Ba2ZrTiO6 (P4/mmm) was studied in GGA-PBE, where its E_f equals -3.18 eV atom⁻¹.

Within MACE-MPA-0+D3(BJ) (machine-learned potential), BeCd3O4 (P3m1) is found to have an E_f of -1.35 eV atom⁻¹.

Within PET-MAD-S 1.6 (machine-learned potential), CdZn2Se3 (Cm) (Cm ordered phase) is found to have an E_f of -0.82 eV atom⁻¹.

Ba2CdB6O12 (R-3) was studied in rev-vdW-DF2 (remark: doubtful: it includes the strain energy of another functional's geometry), where its E_f equals -2.66 eV atom⁻¹.

Sn6S3SeTe2 (C2/m) was studied in r²SCAN, where its E_f equals -0.34 eV atom⁻¹.

TiRuO3 (R3c) was studied in revTPSS (remark: doubtful: it includes the strain energy of another functional's geometry), where its E_f equals -1.98 eV atom⁻¹.

Within r²SCAN, Ge2TiSiN4 (I-4) (remark: doubtful) is found to have an E_f of -0.28 eV atom⁻¹.

In5AlN6 (P3m1) was studied in rSCAN (remark: doubtful: it includes the strain energy of another functional's geometry), where its E_f equals -0.28 eV atom⁻¹.

CuH2 (P42/mnm) was studied in PBE+D3 (remark: doubtful: it relaxed to a cell whose proportions differ from the given one's by over 8%), where its E_f equals 0.27 eV atom⁻¹.

Within GGA-PBEsol, CSi5 (P3m1) is found to have an E_f of 0.27 eV atom⁻¹.

Sr2FeNbO6 (P4/mmm) was studied in GGA-PBEsol (remark: doubtful: it includes the strain energy of another functional's geometry), where its E_f equals -2.63 eV atom⁻¹.

PtAgCu3 (R3m) was studied in r²SCAN+rVV10 (remark: doubtful: it includes the strain energy of another functional's geometry), where its E_f equals 0.01 eV atom⁻¹.

Ti2NiCN2 (P3m1) was studied in GGA-PBEsol, where its E_f equals -0.87 eV atom⁻¹.

Within optB88-vdW, Al2B4N5Sb (P3m1) (remark: doubtful: it includes the strain energy of another functional's geometry) is found to have an E_f of -0.72 eV atom⁻¹.

MgSn7O8 (I4mm) was studied in PBE+D3(BJ), where its E_f equals -1.49 eV atom⁻¹.

Within AM05, BaCaNb2O6 (Amm2) (remark: doubtful: it includes the strain energy of another functional's geometry) is found to have an E_f of -2.89 eV atom⁻¹.

Within SCAN, cubic V4GaSe8 (remark: doubtful: it includes the strain energy of another functional's geometry) is found to have an E_f of -0.87 eV atom⁻¹.

cubic PbTiO3 (Pm-3m) (started as Pmmm) was studied in GGA-PBEsol, where its E_f equals -2.40 eV atom⁻¹. As measured, PbTiO3 (distorted CaTiO3 type, P4mm) has a formation enthalpy of -286.5 kcal/mol (298 K).

In2GaAlAs4 (P3m1) was studied in PBE+D3(BJ) (remark: doubtful: it includes the strain energy of another functional's geometry), where its E_f equals -0.22 eV atom⁻¹.

Within DFT-LDA, In2Al4NSb5 (P3m1) is found to have an E_f of -0.05 eV atom⁻¹.

Zr3HfO8 (Pmmm) was studied in GGA-PBEsol, where its E_f equals -3.55 eV atom⁻¹.

TiCd (Pm-3m) was studied in r²SCAN, where its E_f equals 0.06 eV atom⁻¹.

AuBiSe2 (P3m1) was studied in DFT-LDA (remark: doubtful: it includes the strain energy of another functional's geometry), where its E_f equals 0.05 eV atom⁻¹.

Within PBE+D3(BJ), Mo2TiS5Se (P3m1) is found to have an E_f of -1.04 eV atom⁻¹.